DFT results

| Crystal | Theory | Remark | Surface reaction energy ΔE, each adsorbate in its own cell [eV] |
|---|---|---|---|
| reaction Ti(cyclo[CCHCHCHCHCH])* → Ti* + cyclo[CCHCHCHCHCH]* on Si-terminated C54-TiSi2(111) | optB88-vdW//rev-vdW-DF2 | this method puts whole depositions too far uphill | 0.93 |